formula	space group	method	remark	result
WSi2O7	P21	r²SCAN+rVV10	-	calculated Eg^dir 3.46 eV
tetragonal SrSc3As3	P4/nmm	r2SCAN meta-GGA	-	E_form -1.3 eV atom⁻¹
orthorhombic Hf2Ni3Cu4Cd2Zn	Cmc2_1	r²SCAN+rVV10	-	V/N 14 Å3/atom
tetragonal Sc2FeCo	I4/mmm	r2SCAN meta-GGA	-	E_form -0.1 eV atom⁻¹
orthorhombic Ta2Ni4Ir3Se	Immm	r²SCAN+rVV10	-	E_form -0.5 eV atom⁻¹
monoclinic ScTh3P2O3N	P2_1/m	r2SCAN meta-GGA	-	theoretical density 8.01 g/cm^3; formation energy ΔEcp relative to the most competing phases 22 meV per atom; E_coh per atom 7.06 eV atom⁻¹
monoclinic Ba4CuN3	C2/m	r2SCAN meta-GGA	-	magnetic moment per atom 0.0 μB per atom
monoclinic Mn3S4	C2/m	r²SCAN+rVV10	-	modulus of rigidity 11 GPa; Young's modulus E 30 GPa
ZrTi2Co	Cmcm	linear response in r²SCAN	-	e-ph coupling parameter λ from the r²SCAN meta-GGA 0.99
monoclinic bismuth diselenide	C2/m	r²SCAN+rVV10	-	theoretical density 6.75 g/cm^3; formation energy ΔEcp relative to the most competing phases 40 meV per atom; E_coh per atom 2.98 eV atom⁻¹
NiAl2	Fm-3m	r2SCAN meta-GGA	-	modulus of rigidity 57.6 GPa; Young's modulus E 150 GPa
orthorhombic PNO5	P2_12_12_1	r²SCAN+rVV10	-	theoretical density 2.42 g/cm^3; formation energy ΔEcp relative to the most competing phases 24 meV per atom; E_coh per atom 4.39 eV atom⁻¹
orthorhombic Ge2WO7	Immm	r²SCAN+rVV10	-	magnetic moment per atom 0.0 μB per atom
triclinic YGe3N3	P1	r2SCAN meta-GGA	-	V/N 16 Å3/atom
cubic Ti3MnN	Pm-3m	r2SCAN meta-GGA	-	modulus of rigidity 107 GPa; Young's modulus E 264 GPa
tetragonal FeAlSb	I4/mmm	r²SCAN+rVV10	-	theoretical density 6.14 g/cm^3; formation energy ΔEcp relative to the most competing phases 238 meV per atom; E_coh per atom 3.77 eV atom⁻¹; DOS at EF 0.40 per eV per atom
orthorhombic Cr2Si5O12	F222	r²SCAN+U	-	maximum local magnetic moment 2.87 Bohr magnetons; Js 0.00 T; energy gain of the FM state over the most stable alternative spin configuration -254 meV per magnetic atom
triclinic InTiIrO5	P-1	r²SCAN+U	-	E_form -2.0 eV atom⁻¹
monoclinic YBiHfO5	P2_1/c	r²SCAN+rVV10	-	V/N 14 Å3/atom
monoclinic PtSnO4(CO2)	P2/m	r²SCAN+rVV10	-	calculated E_gap 0.7 eV
tetragonal CdZnSn2Sb4	I-4m2	r²SCAN+rVV10	-	magnetic moment per atom 0.0 μB per atom
orthorhombic Cu3ZnO4	C222	r2SCAN meta-GGA	-	theoretical density 6.02 g/cm^3; E_coh per atom 4.02 eV atom⁻¹
ZnNiCr4Te8	F-43m	r2SCAN meta-GGA	the magnetic order is undecided	maximum local magnetic moment 3.12 Bohr magnetons; Js 0.34 T; abs(P(EF)) 65 %; energy gain of the FM state over the most stable alternative spin configuration 1 meV per magnetic atom
orthorhombic HfRu2Se6	Pnnm	r²SCAN+rVV10	-	V/N 21 Å3/atom